First-principles data

CH3CH2OH on the (111) surface of rhodium precovered with 3.0 PF3 species per nm² (slab area 1.01 × 10⁻¹⁴ cm² per cell) was studied in rev-vdW-DF2, where its shortest O-Rh distance (adsorbate O, surface Rh) equals 2.24 Å, its longest C-H bond length in the adsorbate equals 1.11 Å, its carbon–carbon bond length in the adsorbate equals 1.51 Å, its intra-adsorbate C–O bond length equals 1.47 Å and its intra-adsorbate O–H bond length equals 0.98 Å.